First-principles data

When Hf$_{6}$MnVN$_{2}$ in Amm2, No. 38 is calculated with DFT-PBEsol, the electronic DOS in a window of about ±0.4 eV centered on the Fermi energy is 0.957 states/eV per atom, the spin polarization near E$_{F}$ is -0.16 %, the Voigt–Reuss–Hill shear modulus is 70.84 GPa, the Hill-averaged Young's modulus is 186.7 GPa, the Γ-point frequency of the computational cell's topmost phonon branch is 551.4 cm-1 and the largest local magnetic moment (spin contribution) is 1.116 μ_B.
We ran HISS on Mg3TiTa3N8 in R-3m and found that its electronic DOS in a window of about ±0.4 eV centered on the Fermi energy is 0.145 states/eV per atom.
When a neutral La vacancy in BaLa4FeCu4O13 in P4/m (46-atom cell) is calculated with SOGGA, the electronic DOS in a window of about ±0.4 eV centered on the Fermi energy is 0.267 states/eV per atom, the spin polarization near E$_{F}$ is -10.88 %, the total spin moment per cell is 8.521 μ_B and the largest local magnetic moment (spin contribution) is 3.084 μ_B.
We ran SCAN on Pt substituting for Ir in IrSn2 in Fm-3m (1 in 8) and found that its electronic DOS in a window of about ±0.4 eV centered on the Fermi energy is 0.389 states/eV per atom.
When HfTaTi$_{2}$Se$_{8}$ in Cm, No. 8 is calculated with optB88-vdW, the electronic DOS in a window of about ±0.4 eV centered on the Fermi energy is 0.409 states/eV per atom.
When V$_\text{Sb}^{0}$ (next to 5 Ga and 2 Sb) in InGa$_{3}$AsSb$_{3}$ in Cm, No. 8 (calculated in a cell of 32 atoms) is calculated with mBEEF, the electronic DOS in a window of about ±0.4 eV centered on the Fermi energy is 0.390 states/eV per atom.
We ran MN15-L on Fe$_{3}$Co$_{2}$PtNi$_{6}$ in P3m1, No. 156 and found that its electronic DOS in a window of about ±0.4 eV centered on the Fermi energy is 0.983 states/eV per atom, its spin polarization near E$_{F}$ is -74.27 % and its largest local magnetic moment (spin contribution) is 3.103 μ_B.
We ran BEEF-vdW on Sc$_{4}$As$_{3}$Te in P6$_{3}$/mmc, No. 194 and found that its electronic DOS in a window of about ±0.4 eV centered on the Fermi energy is 0.330 states/eV per atom.